Formula & Case & Method & Remark & Result \\
\hline
C_N substitutional defect near the Al2O3/GaN(0001) interface & d = 1.5 Å into GaN, interface 1: Ga-polar GaN(0001)/Al2O3 & HISS & one site in one model; includes a wider rearrangement of the stack; its depth differs with its charge; the same calculation in HSE06 missed its lab check & transition level above valence band of GaN (+4/+3) 0.31 eV; transition level above valence band of GaN (+3/0) 1.28 eV; transition level above valence band of GaN (+3/-1) 1.23 eV \\
near-interface V_Ga, fully strained (pseudomorphic) Al0.25Ga0.75N on GaN(0001) & interface 1 (Ga-polar (0001) GaN vs Al0.25Ga0.75N), 4.2 Å into Al0.25Ga0.75N, 4 N nearest neighbours & r²SCAN & one site in one model; a metastable level in HSE06; the defect moves or rebonds away from this site; not converged with the cell's size; the same calculation in HSE06 missed its lab check & transition level above valence band of GaN (+3/+2) 0.45 eV \\